First-principles data

gaseous Zn(SH), name: (sulfanyl)zinc by binary-encounter-Bethe (BEB) theory on G0W0 levels//ωB97X-D3(BJ) (remark: this method missed its lab check) -> peak total electron-impact ionization cross section 7.95 Å²
gaseous VI, name: vanadium monoiodide by binary-encounter-Bethe (BEB) theory on G0W0 levels//ωB97X-D3(BJ) (remark: not checked against measurements) -> peak total electron-impact ionization cross section 10.8 Å², electron energy at the peak of the ionization cross section 58 eV
gaseous CFBr3, name: tribromofluoromethane by binary-encounter-Bethe (BEB) theory on Hartree-Fock orbitals with an ωB97M-V threshold (remark: this method missed its lab check) -> peak total electron-impact ionization cross section 13.4 Å²
gaseous InCpMe, name: (cyclopentadienyl)(methyl)indium by binary-encounter-Bethe (BEB) theory on G0W0 levels//ωB97X-D3(BJ) (remark: this method missed its lab check) -> peak total electron-impact ionization cross section 20.8 Å²
gaseous CF2Br2, name: dibromodifluoromethane by binary-encounter-Bethe (BEB) theory on Hartree-Fock orbitals with an ωB97M-V threshold (remark: this method missed its lab check) -> peak total electron-impact ionization cross section 10.3 Å²
gaseous Ge(GeH3)Cl3, name: trichloro(germyl)germane by binary-encounter-Bethe (BEB) theory on G0W0 levels//ωB97X-D3(BJ) (remark: this method missed its lab check) -> peak total electron-impact ionization cross section 18.0 Å²
gaseous PCl2(NHMe), name: dichloro(methylamino)phosphine by binary-encounter-Bethe (BEB) theory on G0W0 levels//ωB97X-D3(BJ) (remark: this method missed its lab check) -> peak total electron-impact ionization cross section 15.8 Å²
gaseous Ta(CF3)F4, name: tetrafluoro(trifluoromethyl)tantalum by binary-encounter-Bethe (BEB) theory on G0W0 levels//ωB97X-D3(BJ) (remark: not checked against measurements) -> peak total electron-impact ionization cross section 13.2 Å², electron energy at the peak of the ionization cross section 117 eV
gaseous Re(NMe2), name: (dimethylamido)rhenium by binary-encounter-Bethe (BEB) theory on G0W0 levels//ωB97X-D3(BJ) (remark: not checked against measurements) -> peak total electron-impact ionization cross section 16.4 Å², electron energy at the peak of the ionization cross section 65 eV
gaseous BMe(NMe3), name: methyl(trimethylamine)boron by binary-encounter-Bethe (BEB) theory on Hartree-Fock orbitals with an ωB97M-V threshold (remark: this method missed its lab check) -> peak total electron-impact ionization cross section 16.5 Å²
gaseous CClBrI2, name: bromochlorodiiodomethane by binary-encounter-Bethe (BEB) theory on G0W0 levels//ωB97X-D3(BJ) (remark: this method missed its lab check) -> peak total electron-impact ionization cross section 20.4 Å²
gaseous ZnH(SH), name: hydrido(sulfanyl)zinc by binary-encounter-Bethe (BEB) theory on Hartree-Fock orbitals with an ωB97M-V threshold (remark: this method missed its lab check) -> peak total electron-impact ionization cross section 7.34 Å²
gaseous Nb(OEt)3, name: triethoxoniobium by binary-encounter-Bethe (BEB) theory on G0W0 levels//ωB97X-D3(BJ) (remark: not checked against measurements) -> peak total electron-impact ionization cross section 29.8 Å², electron energy at the peak of the ionization cross section 74 eV
gaseous CF3CN, name: trifluoroacetonitrile by binary-encounter-Bethe (BEB) theory on G0W0 levels//ωB97X-D3(BJ) (remark: this method missed its lab check) -> peak total electron-impact ionization cross section 7.65 Å²
gaseous GeMe2F, name: fluorodimethylgermanium by binary-encounter-Bethe (BEB) theory on G0W0 levels//ωB97X-D3(BJ) (remark: this method missed its lab check) -> peak total electron-impact ionization cross section 10.8 Å²
gaseous SiH2(NiPr2), name: (diisopropylamido)dihydridosilicon by binary-encounter-Bethe (BEB) theory on G0W0 levels//ωB97X-D3(BJ) (remark: this method missed its lab check) -> peak total electron-impact ionization cross section 24.4 Å²
gaseous ZnCl(NSi2H6), name: chloro(disilylamido)zinc by binary-encounter-Bethe (BEB) theory on G0W0 levels//ωB97X-D3(BJ) (remark: this method missed its lab check) -> peak total electron-impact ionization cross section 16.0 Å²
gaseous HCS, name: thioformyl radical by binary-encounter-Bethe (BEB) theory on G0W0 levels//ωB97X-D3(BJ) (remark: this method missed its lab check) -> peak total electron-impact ionization cross section 6.05 Å²
gaseous YCl2Br, name: bromodichloroyttrium by binary-encounter-Bethe (BEB) theory on G0W0 levels//ωB97X-D3(BJ) (remark: not checked against measurements) -> peak total electron-impact ionization cross section 15.5 Å², electron energy at the peak of the ionization cross section 65 eV
gaseous [InBr3]2, name: indium tribromide dimer by binary-encounter-Bethe (BEB) theory on G0W0 levels//ωB97X-D3(BJ) (remark: this method missed its lab check) -> peak total electron-impact ionization cross section 31.6 Å²
gaseous AsHEt, name: ethylhydridoarsenic by binary-encounter-Bethe (BEB) theory on G0W0 levels//ωB97X-D3(BJ) (remark: this method missed its lab check) -> peak total electron-impact ionization cross section 10.8 Å²
gaseous RhI4, name: rhodium tetraiodide by binary-encounter-Bethe (BEB) theory on G0W0 levels//ωB97X-D3(BJ) (remark: not checked against measurements) -> peak total electron-impact ionization cross section 28.2 Å², electron energy at the peak of the ionization cross section 56 eV
gaseous AlH(NEtMe2), name: (ethyldimethylamine)hydridoaluminium by binary-encounter-Bethe (BEB) theory on Hartree-Fock orbitals with an ωB97M-V threshold (remark: this method missed its lab check) -> peak total electron-impact ionization cross section 17.2 Å²
gaseous Ru(allyl)Br(CO)3, name: (allyl)bromotricarbonylruthenium by binary-encounter-Bethe (BEB) theory on G0W0 levels//ωB97X-D3(BJ) (remark: not checked against measurements) -> peak total electron-impact ionization cross section 27.0 Å², electron energy at the peak of the ionization cross section 76 eV